Calculated properties

We ran Stillinger-Weber (force field) on triclinic Cd1 Hg5 S2 Se4 in P1, triclinic and found that its bulk modulus B0 is 56 GPa. When Ca2LaYGa4Ge4 in C2/m is calculated with MACE-MPA-0 (machine-learned potential), the bulk modulus B0 is 57 GPa.